When FrSiH3 (Pnma, no. 62) is calculated with r2SCAN meta-GGA, the mean net atomic charge of Fr from Bader analysis is 0.83 e, the mean net atomic charge of Si from Bader analysis is 1.36 e and the mean net atomic charge of H from Bader analysis is -0.73 e.
When ordered AlSb0.5As0.5 (P-4m2, no. 115) is calculated with r2SCAN+rVV10, the mean net atomic charge of Al from Bader analysis is 1.95 e, the mean net atomic charge of Sb from Bader analysis is -1.88 e and the mean net atomic charge of As from Bader analysis is -2.03 e.